Computed values

bixbyite indium sesquioxide (Ia-3), point defect Mo$_\text{In}$, In position of site symmetry C2, defect charge +3 by r2SCAN -> displacement of Mo from the lattice site 0.08 Å
GaN (gallium mononitride), point defect Mo$_\text{Ga}$, q = +1, spin state 2S = 2 by r2SCAN -> displacement of Mo from the lattice site 0.08 Å